LiCl (P63mc)
functional: r2SCAN+rVV10
magnetic moment per atom: 0.0 μB/atom

Na3Mn4P4 (P4mm)
functional: r²SCAN
magnetic moment per atom: 0.0 μB/atom

KMnCrSe2 (P3m1)
functional: r²SCAN
magnetic moment per atom: 0.0 μB/atom

YCrO₂S (No. 74)
functional: r²SCAN
magnetic moment per atom: 0.0 μB/atom